DFT results

formula, space group, theory, magnetic moment per atom [Bohr magnetons per atom]
β-bismuth oxide, -, r2SCANh, 0.00
Zn2HgS3, Imm2, HSE06, 0.00
chalcopyrite ZnSiSb2, -, r²SCAN, 0.00
BeNbZr2B5, P3m1, r²SCAN, 0.00
Zn5Ga6O14, P-1, r²SCAN, 0.00
Bi2GaS4, P-4m2, r2SCAN+rVV10, 0.00
RuMoB, Pmma, r²SCAN, 0.00
Cd4Mg2YLiTe8, P-3m1, r2SCAN+rVV10, 0.00